* (01-15)-oriented Fe<sub>3</sub>Co<sub>4</sub>Si surface [R-3m, #166]: r2SCAN WF 4.3 eV
* LaScTeO<sub>6</sub> [P312, #149]: r2SCAN G 56 GPa, Young's modulus E 147 GPa
* Bi<sub>6</sub>ZrO<sub>12</sub> [R-3, #148]: Meep, on r2SCAN extinction ratio of the wire grid at 365 nm 2.6 dB, wire-grid transmittance T at λ = 365 nm 92 %
* CaTe [F-43m]: r2SCAN+rVV10 phonon thermal conductivity κ<sub>ph</sub> in the direction where it is highest, from the Boltzmann equation with r2SCAN at room temperature 2.71 W/(m K)
* BaGa2As2 [P2/m], (210) surface: r2SCAN specific surface energy 0.4 J/m2
* Pt<sub>5</sub>Au<sub>4</sub> [I4/mmm, #139]: r2SCAN calculated density 20.07 g/cm3, energy relative to competing phases 52 meV/atom, cohesive energy 4.63 eV/atom, electronic DOS g(E<sub>F</sub>) 0.63 per eV per atom
* chalcopyrite LiAlTe<sub>2</sub>: r2SCAN+rVV10 phonon thermal conductivity κ<sub>ph</sub> in the direction where it is highest, from the Boltzmann equation with r2SCAN at room temperature 7.60 W/(m K)
* SrMnSb<sub>2</sub> [P4/nmm, #129]: r2SCAN+DMFT at 600 K with a fixed double counting, paramagnetic, with an assumed rate for phonons (remark: with mostly assumed scattering) DMFT resistivity at 600 K 42 μΩ-cm